First-principles data

* Nb₂Ta₄HfC₇ [C2/m], neutral vacant Ta site (Vac_Ta) (site 2 of 2), simulation box of 28 atoms: PBEsol+DMFT long-time d-shell moment in the paramagnet (maximum over sites) 0.073 μ_B, highest instantaneous on-site magnetic moment of the d electrons 1.651 μ_B